| Formula | Space group | System | Functional | Remark | Result |
|---|---|---|---|---|---|
| HfN | Fm-3m | free-standing 1.69 nm thick (111) film, 13 atomic layers, both faces Hf-terminated | PBEsol on rescaled r2SCAN geometries | functionals differ widely on its moments | highest atom-resolved magnetic moment 0.00 Bohr magnetons |
| dinickel silicide (Ni2Si) | Pnma | free-standing [100] NW (diameter 0.47 nm), Ni5Si3 per period, 8 atoms in total | PBEsol on rescaled r2SCAN geometries | functionals differ widely on its moments | highest atom-resolved magnetic moment 0.21 Bohr magnetons; minimum local magnetic moment (negative if antiparallel to the largest) 0.00 Bohr magnetons; signed sum of atomic magnetic moments in the 8-atom cell 0.43 Bohr magnetons |